Q: What does r2SCAN give for AlCuZr in Imma?
A: The reflectivity for light of wavelength 450 nm is 43 %, the reflectivity for light of wavelength 550 nm is 53 %, the reflectivity for light of wavelength 633 nm is 57 % and the reflectivity for light of wavelength 650 nm is 58 %.